DFT results

formula & system & theory & remark & result \\
\hline
a-InGaZnO4 (low density, 4.75 g/cc) & Ga atom (bonded to 4 O; 3.16 Å from the defect) at interstitial H (charge +1; as a hydroxyl; nearest metals Zn at 2.4 Å, In at 2.5 Å, Zn at 2.8 Å, Zn at 2.9 Å and Ga at 3.2 Å) & r²SCAN & such values missed their lab check; a learned potential made the glass; includes a lasting rearrangement of the glass & gallium-71 quadrupolar coupling C_Q 21.2 MHz; η_Q 0.20 \\
amorphous mixed oxide of indium, gallium and zinc in the atomic proportions 1:2:1 & Ga atom (bonded to 5 O at 1.88 to 2.12 Å), quenched, defect-free, sample ID 1 & LAK on r²SCAN geometries & such values missed their lab check; a learned potential made the glass & gallium-71 quadrupolar coupling C_Q 12.6 MHz \\